Q: What does r²SCAN+D3(BJ) give for HfS4V (P-6m2)?
A: The lowest zone-centre optic mode frequency (negative when imaginary) is 25.27 cm^-1.

Q: What does r²SCAN give for AlCu2Mn (Fm-3m) (on the lattice of MnNi2Al)?
A: The lowest zone-centre optic mode frequency (negative when imaginary) is 177.5 cm^-1.